DFT results

formula; symmetry; case; experimental value; functional; remark; result
monoclinic PtYCa2Sr; P2/m, No. 10; point defect Ba_Sr, sublattice concentration 1/6; -; PET-OMat-S (machine-learned potential); -; ΔE_sub -0.01 eV
monoclinic TeSO4; Cc, No. 9; neutral point defect Li_i, 24-atom supercell; -; GGA-PBEsol; doubtful: the result may have an error that comes from the set-up or the analysis; highest spin moment of any atom 0.210 μ_B
Cs2VCl4Br2; I4/mmm; -; -; r2SCAN meta-GGA; -; "unit cell dimension a 7.460 angstrom; lattice parameter c 10.27 angstrom; theoretical density 3.595 g/cc; avg. NN distance r_NN 2.664 angstrom; minimum distance between any two atoms 2.314 angstrom"
triclinic AlGa2PSb2; P1, No. 1; neutral point defect V_Ga (site 3 of 4), 36 atoms per supercell, pure elements as reference; -; r2SCAN meta-GGA; -; E_f 2.80 eV
Hf5S2Se6Te2; P3m1; P substituting for Te (site 1 of 2), 1 in 6; -; rev-vdW-DF2; -; DOS near E_F (about ±0.4 eV) 0.162 states/eV per atom
tetragonal Rh2HfLa; P4/mmm, No. 123; -; -; PET-MAD-S 1.6 (machine-learned potential); -; "shear modulus (VRH average) 26.26 GPa; Young's modulus (Voigt–Reuss–Hill average) 73.77 GPa; elastic modulus C11 181.0 GPa; elastic modulus C12 108.3 GPa; elastic modulus C13 99.37 GPa; elastic modulus C33 187.0 GPa"
rhombohedral InTi2N; R3m, No. 160; -; InTi2N (hexagonal, P63/mmc): density = 6.54 g/cm³ (X-ray density); r2SCAN meta-GGA; -; "unit cell dimension a 3.059 angstrom; lattice parameter c 21.20 angstrom; theoretical density 6.513 g/cc; avg. NN distance r_NN 2.313 angstrom; minimum distance between any two atoms 2.084 angstrom"
ZrAgZn2; Fm-3m; Al substituting for Zn, 1 in 16; -; GGA-PBEsol; -; DOS near E_F (about ±0.4 eV) 0.437 states/eV per atom
BaSrTiSe4; P21/m; Zr substituting for Ti, 1 in 4; -; HSE06 hybrid DFT; -; ΔE_sub -0.20 eV
trigonal Zn4Au3Rh2; P-3m1, No. 164; (10-10) surface plane, 7.4 Å slab; -; GGA-PBEsol; doubtful; DOS near E_F (about ±0.2 eV) 0.453 states/eV per atom
3R-InCuO2; -; point defect Mo_Cu, sublattice concentration 1/7; -; r2SCAN meta-GGA; doubtful: two programs disagree under PBEsol; highest spin moment of any atom 3.387 μ_B
tetragonal SnRh2Ti; I4/mmm, No. 139; (100) surface plane, 6.1 Å slab; -; GGA-PBEsol; -; surface formation energy 2.12 J/m²